When NiNb in P4/nmm is calculated with DFT (r2SCAN), the density is 8.750 g/cm³, the mean distance to the nearest neighbour is 2.578 Å, the lattice constant a is 3.159 Å, the lattice constant c is 5.766 Å and the mean distance from the Nb site to its 14 nearest neighbours is 2.880 Å.
When AuAsS in Pnma is calculated with DFT-PBEsol, the density is 7.528 g/cm³, the mean distance to the nearest neighbour is 2.336 Å, the lattice constant a is 11.74 Å, the lattice constant b is 4.031 Å, the lattice constant c is 5.666 Å and the mean distance from the Au site to its 4 nearest neighbours is 2.474 Å.
When ordered BiSI₀.₂₅Cl₀.₇₅ in P3m1 is calculated with r2SCAN+D3(BJ), the density is 5.561 g/cm³, the mean distance to the nearest neighbour is 2.799 Å, the lattice constant a is 8.091 Å, the lattice constant c is 6.306 Å, the mean distance from Cl to its 3 nearest neighbours is 2.921 Å and the mean distance from I to its 3 nearest neighbours is 3.220 Å.
When MgCdZn4S6 in Pmm2 is calculated with DFT (r2SCAN), the density is 3.898 g/cm³, the mean distance to the nearest neighbour is 2.367 Å, the lattice constant a is 3.885 Å, the lattice constant b is 3.885 Å, the lattice constant c is 16.67 Å and the mean distance from the S site to its 4 nearest neighbours is 2.390 Å.
When Ga3AlP4 in Pmm2 is calculated with DFT (r2SCAN), the density is 3.675 g/cm³, the mean distance to the nearest neighbour is 2.362 Å, the lattice constant a is 3.861 Å, the lattice constant b is 7.725 Å, the lattice constant c is 5.455 Å and the mean distance from the P site to its 4 nearest neighbours is 2.364 Å.
When In₂ScYN₄ in P4̄2m is calculated with DFT (r2SCAN), the density is 5.468 g/cm³, the mean distance to the nearest neighbour is 2.144 Å, the lattice constant a is 5.069 Å, the lattice constant c is 4.958 Å, the mean distance from Sc to its 4 nearest neighbours is 2.108 Å and the mean distance from In to its 4 nearest neighbours is 2.187 Å.
When ordered ZrTa₁.₅Nb₁.₅O₆ in P1 is calculated with DFT (r2SCAN), the density is 7.080 g/cm³, the mean distance to the nearest neighbour is 2.047 Å, the lattice constant a is 6.753 Å, the lattice constant b is 6.774 Å, the lattice constant c is 6.775 Å and the mean distance from Nb to its 5 nearest neighbours is 2.152 Å.
We ran DFT (r2SCAN) on Li₂AuPSe₄ in I4̄2m and found that its density is 5.039 g/cm³, its mean distance to the nearest neighbour is 2.349 Å, its lattice constant a is 5.755 Å, its lattice constant c is 11.10 Å and its mean distance from Li to its 4 nearest neighbours is 2.508 Å.
We ran r2SCAN+D3(BJ) on SnZr2Se3S3 in P1 and found that its density is 4.732 g/cm³, its mean distance to the nearest neighbour is 2.589 Å, its lattice constant a is 6.106 Å, its lattice constant b is 6.455 Å, its lattice constant c is 6.495 Å and its mean distance from the Sn site to its 6 nearest neighbours is 2.647 Å.
When Tl₃Y₂AcTe₆ in C2/m is calculated with hybrid DFT (HSE06), the density is 6.700 g/cm³, the mean distance to the nearest neighbour is 3.203 Å, the lattice constant a is 7.918 Å, the lattice constant b is 13.69 Å, the lattice constant c is 8.573 Å and the β of the conventional cell is 107.9 °.
When Ga₂NAs in P4̄m2 is calculated with DFT-PBEsol, the density is 5.829 g/cm³, the mean distance to the nearest neighbour is 2.163 Å, the lattice constant a is 3.627 Å, the lattice constant c is 9.889 Å and the mean distance from the As site to its 4 nearest neighbours is 2.370 Å.
We ran DFT (r2SCAN) on L10 PtCd and found that its density is 15.01 g/cm³, its mean distance to the nearest neighbour is 2.849 Å, its lattice constant a is 2.976 Å, its lattice constant c is 3.843 Å and its mean distance from the Cd site to its 12 nearest neighbours is 2.891 Å.